DFT results

Co2Sc3Hf [Fmm2] by r2SCAN => volume per atom 18.3 A^3/atom
LuHBr2 [P63/mmc] by vdW-DF-C09 (remark: without LO-TO splitting) => top zone-centre optical mode 1213 cm⁻¹
ordered Ca0.5Sr1.5Zn [P4mm], keeping the BaSr3Zn2 lattice by HISS => DOS within ~0.2 eV of E_F 0.905 states/eV per atom
ordered Si0.5Ge0.5 [P4_322], +2.4% strain applied along the [001] axis by Tersoff (force field) => E_strain 4.077 meV/atom, σ (uniaxial, tension positive) 2.584 GPa
ordered NiIn0.25Al0.75 [P4/mmm] by HSE06 => calculated band gap 0.00 eV
Ti2CoIr3 [R-3m] by r2SCAN => calculated band gap 0.00 eV
CaMg2Sb2 [P-3m1] by SCAN => calculated band gap 1.08 eV
Zn5CdS4Se2 [P3m1], strained +4.5% in shear between [0001] and [11-20] by PET-MAD-S 1.6 (machine-learned potential) => E_strain 3.148 meV/atom, shear stress τ 1.046 GPa